Simulation summary

alpha-alumina, Cl substitutional on O adjacent to a Si substitutional on Al, spin-1/2 center with charge -1 and roughly C1 symmetry / HSE06 / integrated spin density summed over all Al sites: 0.07 electrons / integrated spin density summed over all Cl sites: 0.07 electrons / integrated spin density summed over all O sites: 0.31 electrons / integrated spin density summed over all Si sites: 0.55 electrons